Crystal  Space group  System  Functional  DOS within ~0.4 eV of EF [states/eV per atom]
Sr2Au4AlSn3  P-4m2  neutral Au vacancy (site 2 of 3), 30-atom cell  WC  0.431